Cd2CuZnO4 (space group P-42m) / HSE06 (remark: doubtful: the cell and its end members may not have kept one structure) / ΔH_mix relative to Cd3ZnO4 (P-43m) and Cu3ZnO4 (P-43m): -91.12 meV atom⁻¹
Y2VAu3 (space group R-3m) / PBEsol+DMFT / maximum PM-phase persistent d-shell moment: 3.063 μ_B / largest instantaneous d-shell moment m_inst: 3.321 μ_B